Simulation summary

When the reaction O-H* + Ru(EtCp)2 → O-Ru(EtCp)* + EtCpH (Ru(EtCp)2 = bis(ethylcyclopentadienyl)ruthenium) at a full inhibitor layer of tris(dimethylamino)(methyl)silane (bound by SiMe(NMe2)3 + H* → SiC5H15N2* + C2H7N; 0.7 per nm²) on SiOCH model surface of methylated a-SiO2 (2.8 Si-CH3/nm², 1.4 OH/nm²) (surface cell area 1.45 nm², p = 10 Pa) is calculated with transition-state theory on optB88-vdW//r²SCAN+rVV10 (remark: not checked against measurements; one patch of a glass that a learned potential made; the slab may have a lower form; with estimated vibrations), the log10 of the site-normalized net reaction rate in s⁻¹ at 150 °C, with competing channels neglected is -20.6, the log10 of the site-normalized net reaction rate in s⁻¹ at 250 °C, with competing channels neglected is -15.8 and the log10 of the site-normalized net reaction rate in s⁻¹ at 350 °C, with competing channels neglected is -12.6.

When the reaction [C4H9S]* + Hf(OtBu)4 → OtBu* + [C4H9S]Hf(OtBu)3 (Hf(OtBu)4 = tetrakis(tert-butoxo)hafnium) at a full inhibitor layer of butanethiol (bound by BuSH → C4H9S* + ½ H2; 5.7 per nm²) on bare Ru(0001) surface (surface cell area 1.57 nm², p = 10 Pa) is calculated with transition-state theory on rev-vdW-DF2//r²SCAN+rVV10 (remark: not checked against measurements; a surface atom is drawn up, over an unknown barrier; an inhibitor lifts off the surface, over an unknown barrier; from a constrained structure, not a true saddle; the final products' energy is unknown; with estimated vibrations), the log10 of the site-normalized net reaction rate in s⁻¹ at 150 °C, with competing channels neglected is -97.7, the log10 of the site-normalized net reaction rate in s⁻¹ at 250 °C, with competing channels neglected is -80.0 and the log10 of the site-normalized net reaction rate in s⁻¹ at 350 °C, with competing channels neglected is -68.0.

When the reaction [C2H3O2]* + Hf(NMe2)4 → NMe2* + [C2H3O2]Hf(NMe2)3 (Hf(NMe2)4 = tetrakis(dimethylamido)hafnium) at a full inhibitor layer of acetic acid (bound by AcOH + NH2* → C2H3O2* + NH3; 4.3 per nm²), less one molecule per cell, on amorphous Si3N4 with surface densities of 4.3 NH2 and 4.3 NH per nm² (surface cell area 1.16 nm², p = 10 Pa) is calculated with transition-state theory on rev-vdW-DF2//r²SCAN+rVV10 (remark: not checked against measurements; from a constrained structure, not a true saddle; its edge-sharing tetrahedra may be unusually reactive; one patch of a glass that a learned potential made; the separated products may be too high; the slab has a lower form; with estimated vibrations), the log10 of the site-normalized net reaction rate in s⁻¹ at 150 °C, with competing channels neglected is -11.7, the log10 of the site-normalized net reaction rate in s⁻¹ at 250 °C, with competing channels neglected is -10.4 and the log10 of the site-normalized net reaction rate in s⁻¹ at 350 °C, with competing channels neglected is -9.5.

When the reaction [C4H10O3P]H* + Ru(EtCp)2 → [C4H10O3P]Ru(EtCp)* + EtCpH (Ru(EtCp)2 = bis(ethylcyclopentadienyl)ruthenium) at a full inhibitor layer of butylphosphonic acid (bound by BuPO3H2 → PC4H10O3* + ½ H2; 5.4 per nm²) on bare W(110) surface (surface cell area 1.48 nm², p = 10 Pa) is calculated with transition-state theory on optB88-vdW//r²SCAN+rVV10 (remark: not checked against measurements; from a constrained structure, not a true saddle; the final products' energy is unknown; with estimated vibrations), the log10 of the site-normalized net reaction rate in s⁻¹ at 150 °C, with competing channels neglected is -75.1, the log10 of the site-normalized net reaction rate in s⁻¹ at 250 °C, with competing channels neglected is -61.1 and the log10 of the site-normalized net reaction rate in s⁻¹ at 350 °C, with competing channels neglected is -51.6.